Computed values

optB88-vdW//r²SCAN+rVV10 gives the reaction [C5H7O2]* + Hf(OtBu)4 → OtBu* + [C5H7O2]Hf(OtBu)3 (Hf(OtBu)4 = tetrakis(tert-butoxo)hafnium) at a full inhibitor layer of acetylacetone (enol) (bound by Hacac + NH2* → C5H7O2* + NH3; 3.4 per nm²) on amorphous Si3N4 with 4.3 NH2 and 4.3 NH per nm² (1.16 nm² cell) (remark: not checked against measurements; from a constrained structure, not a true saddle; its edge-sharing tetrahedra may be unusually reactive; one patch of a glass that a learned potential made; the slab has a lower form) an ETS relative to the separated reactants of 5.84 eV.